DFT results

At the rev-vdW-DF2 with HSE06 band edges level, interstitial Zn in CuAu-ordered GaAlAs2 in P-4m2 (an ordered alloy, with the pure elements as reservoirs) (remark: a lower state may be missing; not checked against measurements) shows a formation energy ΔEf with the Fermi level at the center of the bandgap of 2.28 eV and a thermodynamically stable charge state at EF = E_VBM + Eg/2 of 1 e.
At the ωB97M-V//ωB97X-D3(BJ) level, gaseous RhCp(thf)⁻ (in loosely held pieces, anion of: (cyclopentadienyl)(tetrahydrofuran)rhodium) (remark: a ground state's spin is unsure) shows a 2S+1 (ground state) of 4.
At the r2SCAN+rVV10 level, the reaction PhPO3H2 → C6H6O3P* + H* (by O-H scission, opening one of the surface's Si-O bonds; PhPO3H2 = phenylphosphonic acid) on a-SiO2 (4.1 OH/nm²) (1.45 nm² of surface per supercell) (remark: not checked against measurements; one patch of a glass that a learned potential made; the slab has a lower form) shows a ΔE, separated reactants → adsorbed products, annealed surface of -1.33 eV.
At the LC-ωPBE-D3(BJ)/SMD//B3LYP-D4 with no outer waters level, the aqueous equilibrium [In(H2O)6]³⁺ + C10H8N2 ⇌ [In(C10H8N2)(H2O)4]³⁺ + 2 H2O (ligand, in any protonation state: 2,2′-bipyridine) (remark: the same calculation in ωB97M-V/SMD missed its lab check; the method's mean absolute error on like measurements is 8.8 log units) shows a log10 of the stability constant at 25 °C of 14.4.